First-principles data

Formula & Case & Functional & Remark & Mean inverse phonon lifetime at 2 THz from defect-induced force-constant changes alone [ns⁻¹] & Mean inverse phonon lifetime at 3 THz from defect-induced force-constant changes alone [ns⁻¹] & Mean inverse phonon lifetime at 4 THz from defect-induced force-constant changes alone [ns⁻¹] & Mean inverse phonon lifetime at 6 THz from defect-induced force-constant changes alone [ns⁻¹] & Mean inverse phonon lifetime at 8 THz from defect-induced force-constant changes alone [ns⁻¹] & Mean inverse phonon lifetime at 12 THz from defect-induced force-constant changes alone [ns⁻¹] \\
\hline
4H-carborundum & O substituting for C, 4H polytype, off-center O on the hexagonal C site, neutral charge state, defect concentration 1×10²⁰ cm⁻³ & r2SCAN + T-matrix and Boltzmann transport & this method missed its lab check; rough, as a distortion around the defect is nearly unstable & 16 & 540 & 74 & 95 & 110 & 99 \\